Calculated properties

Crystal & Method & Shortest distance across the interface [Å] & Interface dipole (ID) [eV] \\
\hline
tetragonal TiAl (101) deposited on M-GdNbO$_4$ (22-1) & r2SCAN+rVV10 & 1.87 & 0.446 \\